Calculated properties

crystal, space group, case, theory, remark, result
rock-salt BaSe, Fm-3m, +0.8% isotropic strain within the (001) plane, MACE-MPA-0 (machine-learned potential), -, "energy relative to the unstrained cell 1.371 meV/atom; mean in-plane stress, positive in tension 0.725 GPa"
monoclinic CoGe, C2/m, shear strain of +4.5% between the [010] and [100] directions, MACE-MPA-0 (machine-learned potential), -, energy relative to the unstrained cell 7.680 meV/atom; shear stress 4.109 GPa
BaPbTi2O6, Amm2, "under uniaxial strain of +1.6% in the [001] direction, other dimensions fixed", MACE-MPA-0 (machine-learned potential), -, "energy relative to the unstrained cell 1.405 meV/atom; uniaxial stress, positive in tension 2.036 GPa"
CsK2, P63/mmc, -3% isotropic strain within the (0001) plane, MACE-MPA-0 (machine-learned potential), -, "energy relative to the unstrained cell 4.426 meV/atom; mean in-plane stress, positive in tension -0.265 GPa"
HfSnSi2O8, Pm, +3% isotropic strain within the (001) plane, PBEsol, doubtful, energy relative to the unstrained cell 17.80 meV/atom
corundum V2O3, R-3c, "(10-10)-plane biaxial strain: -3%, cell clamped out of plane", PBEsol, doubtful, energy relative to the unstrained cell 35.04 meV/atom
WNbS2Te2, P3m1, "ε_[11-20] = -3%, uniaxial", r2SCAN, doubtful: it includes the strain energy of another functional's geometry, energy relative to the unstrained cell 4.674 meV/atom
wurtzite ZnS, P63mc, "(0001)-plane biaxial strain: +2.4%, cell clamped out of plane", PBE, -, "energy relative to the unstrained cell 10.66 meV/atom; mean in-plane stress, positive in tension 3.579 GPa"
delafossite CuAlO2, R-3m, +1.6% biaxial strain in the (0001) plane, rigid-ion Morse (force field), -, "energy relative to the unstrained cell 5.868 meV/atom; mean in-plane stress, positive in tension 5.769 GPa"
NdLa, R-3m, "+1.5% biaxial strain in the (0001) plane, other dimensions held", MACE-MPA-0 (machine-learned potential), -, "energy relative to the unstrained cell 3.537 meV/atom; mean in-plane stress, positive in tension 1.014 GPa"
Hf4CP4, I4/mmm, "-3.6% biaxial strain in the (001) plane, other dimensions held", PBE, -, "energy relative to the unstrained cell 52.46 meV/atom; mean in-plane stress, positive in tension -10.48 GPa"
Sc2Ge2Se2S3, P3m1, -1% isotropic strain within the (0001) plane, r2SCAN+rVV10, -, "energy relative to the unstrained cell 1.820 meV/atom; mean in-plane stress, positive in tension -1.364 GPa"
CaZn3O4, R3m, "under uniaxial strain of -3.6% in the [11-20] direction, other dimensions fixed", rigid-ion Morse (force field), -, "energy relative to the unstrained cell -9.822 meV/atom; uniaxial stress, positive in tension 2.686 GPa"
In2GaP3, I-4m2, -3% isotropic strain within the (001) plane, PBEsol+D3, -, "energy relative to the unstrained cell 14.49 meV/atom; mean in-plane stress, positive in tension -3.328 GPa"
Mg3Al2N4, C2/c, -0.75% isotropic strain within the (010) plane, PBEsol, -, "energy relative to the unstrained cell 0.604 meV/atom; mean in-plane stress, positive in tension -1.128 GPa"
InGaO3, R3c, "under uniaxial strain of +4.5% in the [0001] direction, other dimensions fixed", r2SCAN, -, "energy relative to the unstrained cell 16.81 meV/atom; uniaxial stress, positive in tension 10.59 GPa"
YLuAl2O6, P-3m1, -1% biaxial strain in the (10-10) plane, MACE-MPA-0 (machine-learned potential), -, "energy relative to the unstrained cell 1.944 meV/atom; mean in-plane stress, positive in tension -2.667 GPa"
GaNbO4, Pmc21, shear strain of +0.75% between the [100] and [010] directions, SevenNet-0 (machine-learned potential), -, energy relative to the unstrained cell 0.112 meV/atom; shear stress 0.278 GPa
CuAu-ordered AlInAs2, P-4m2, -1.2% isotropic strain within the (001) plane, MACE-MPA-0 (machine-learned potential), -, "energy relative to the unstrained cell 1.630 meV/atom; mean in-plane stress, positive in tension -0.828 GPa"
In3GaSe4, P3m1, +1% isotropic strain within the (0001) plane, PET-OMAD-S+D3(BJ) (machine-learned potential), -, "energy relative to the unstrained cell 1.435 meV/atom; mean in-plane stress, positive in tension 0.847 GPa"
NaBiTe2, I41/amd, +6.75% shear strain between [110] and [001], PBEsol, "doubtful: the cells may differ in a second way, such as a distortion that only some of them made, so their differences needn't come from the stated change", energy relative to the unstrained cell 3.605 meV/atom; shear stress 0.624 GPa
SnSi3, P-4m2, -1% biaxial strain in the (110) plane, SevenNet-0 (machine-learned potential), -, "energy relative to the unstrained cell 1.513 meV/atom; mean in-plane stress, positive in tension -1.053 GPa"
BaPb2Sn3O9, P4/mmm, +2% isotropic strain within the (001) plane, MACE-MPA-0 (machine-learned potential), -, "energy relative to the unstrained cell 9.137 meV/atom; mean in-plane stress, positive in tension 4.941 GPa"
In3Ga2P3As2, Imm2, "(010)-plane biaxial strain: +1.5%, cell clamped out of plane", SevenNet-0 (machine-learned potential), -, "energy relative to the unstrained cell 4.385 meV/atom; mean in-plane stress, positive in tension 1.794 GPa"